r²SCAN+rVV10 predicts that a (0001) slab of Al₀.₆₇Sc₀.₃₃N in the wurtzite structure between the NbO₂ faces of shorted SrNbO₃(001) electrodes (8 cation planes thick, ordered alloy with zigzag chains of the rarer cation, cubic perovskite SrNbO3 strained to fit the film, abrupt single-domain model) (remark: not checked against measurements) has a lowest eigenvalue of the in-plane strain tensor of the electrode matched to the film (tension positive) of -1.0 % and a higher principal epitaxial strain of the electrode on the film (tensile positive) of 3.4 %.

r²SCAN+rVV10 gives a short-circuited metal-ferroelectric-metal capacitor of P4mm BaTiO₃(001) with SrO-terminated SrIrO₃(001) as the metal (tFE = 17 cation layers, TiO₂-terminated, cubic perovskite SrIrO₃ strained to the FE lattice, sharp interfaces, single domain) (remark: not checked against measurements) a lowest eigenvalue of the in-plane strain tensor of the electrode matched to the film (tension positive) of 0.1 % and a higher principal epitaxial strain of the electrode on the film (tensile positive) of 0.1 %.